compound, space group, system, functional, remark, result
Ba2ZrTiO6, "Pmm2, #25", uniaxial strain ∥ [100]: -1.6%, DFT-PBEsol, -, longest O–neighbour distance in the first coordination sphere 2.127 Å; average strain perpendicular to the loading direction 0.419 %
ordered Sn0.25Ge0.75O2, "C2/m, #12", uniaxial strain ∥ [001]: +0.5%, RPBE, -, CBM effective mass 0.24 m0
HgI2, -, sheet, DFT-HSE06, -, calculated E_g (direct) 2.891 eV
rhombohedral Sb, "R-3m, #166", "(0001)-plane biaxial strain: -1.5%, cell clamped out of plane", DFT-PBEsol, doubtful, "near-Fermi-level density of states (DOS, window half-width ≈ 0.2 eV) 0.110 states/eV per atom"
Ba2ScTaO6, "Pmm2, #25", -, DFT-PBEsol, -, a 4.084 Å; b-axis lattice constant 8.274 Å; unit cell dimension c 4.091 Å; density 7.167 g/cm^3; average nearest-neighbor distance 2.155 Å; minimum first-shell coordination distance d_min of O 1.949 Å
Li2GaAlO4, "C2221, #20", "biaxial ε_∥ = -2%, (001) plane", DFT-PBE, -, direction-averaged hole mass m_h (harmonic mean) 2.857 m0; strain-induced change in total energy 4.214 meV/atom; ⟨σ_∥⟩ (tension positive) -2.739 GPa
YTaO4, "C2/m, #12", "uniaxial [100] strain of -3%, laterally clamped", DFT-PBE, -, strain-induced change in total energy 10.80 meV/atom; uniaxial stress σ (positive in tension) -7.239 GPa
ordered In0.5Sc0.5N, "P4/mmm, #123", -, HSE03, -, calculated band gap 1.47 eV
Ga7BP8, "Pm, #6", -, DFT-PBEsol, doubtful, static relative permittivity 12.5
ordered Mg0.2Zn0.8O, "I-4m2, #119", -, r2SCAN+D4, doubtful: it includes the strain energy of another functional's geometry, formation energy per atom -1.94 eV per atom
LiZnPO4, I-4, +2% uniaxial strain along [001], GLLB-SC, -, CBM effective mass 0.59 m0
Ag3In3Sn2, "Pmm2, #25", pressure: 4 GPa, DFT-PBE, -, mean atomic volume 22.4 Å3/atom
NaScBi2As2, "Pm, #6", same cell size and shape as NaScBi2Sb2, AM05, doubtful, D(E_F) 0.558 states/eV per atom
BaSnGe2O7, "Imma, #74", -, SevenNet-l3i5+D3(BJ) (machine-learned potential), -, softest optical mode frequency at q = 0 (negative if unstable) -112.7 1/cm
RuNiCu2, "Pmm2, #25", -, MACE-MPA-0 (machine-learned potential), -, formation energy per atom 0.16 eV per atom
LiAuRe2O8, I-4, -, mBJ, doubtful, direction-averaged hole mass m_h (harmonic mean) 2.787 m0
La3AgGeS7, "P63, #173", "biaxial ε_∥ = -1%, (0001) plane", DFT-PBE, -, CBM effective mass 0.96 m0
FeNiB, Cm, -, DFT-PBEsol, doubtful: it includes the strain energy of another functional's geometry, formation energy per atom -0.30 eV per atom
Pb2Si3, "C2/m, #12", -, DFT-r2SCAN, -, "near-Fermi-level density of states (DOS, window half-width ≈ 0.2 eV) 0.066 states/eV per atom"
ScAl2N3, "Immm, #71", -, DFT-HSE06, -, calculated E_g (direct) 3.561 eV
Ta3SnS6, "P63/mcm, #193", "biaxial ε_∥ = -0.8%, (11-20) plane", MACE-MPA-0 (machine-learned potential), -, strain-induced change in total energy 1.088 meV/atom; ⟨σ_∥⟩ (tension positive) -1.011 GPa
cubic CsCaCl3, -, "biaxial ε_∥ = +3%, (110) plane", PET-MAD-S 1.6+D3(BJ) (machine-learned potential), without LO-TO splitting, highest Γ-point phonon frequency 277 1/cm
HfTa, "C2/m, #12", -, MACE-MPA-0 (machine-learned potential), -, formation energy per atom 0.11 eV per atom
BaTaPO2, "P4/mmm, #123", -, DFT-r2SCAN, -, formation energy per atom -2.16 eV per atom
Ta5VC2N4, "Cm, #8", -, DFT-r2SCAN, -, calculated band gap 0.00 eV
Sr2PdWO6, Fm-3m, -, PET-OMat-S (machine-learned potential), -, B_0 127 GPa
KCrP2O7, C2, -, DFT-PBEsol, -, formation energy per atom -2.26 eV per atom
K2SeO, "P63mc, #186", -, DFT (LDA), -, mean atomic volume 22.7 Å3/atom
SnSi2, "P6/mmm, #191", -, revPBE, doubtful: it includes the strain energy of another functional's geometry, ΔE (vs. P3m1 phase) 319.4 meV/atom
PdHgPb4, "I422, #97", uniaxial strain ∥ [001]: +1%, DFT-r2SCAN, -, mean atomic volume 26.4 Å3/atom
ZnGaAlO4, "Imma, #74", "biaxial ε_∥ = +4.5%, (100) plane", DFT (LDA), -, strain-induced change in total energy 47.55 meV/atom; ⟨σ_∥⟩ (tension positive) 16.63 GPa
ZrS2, -, free-standing 2D crystal, DFT-PBE, -, softest optical mode frequency at q = 0 (negative if unstable) 142.7 1/cm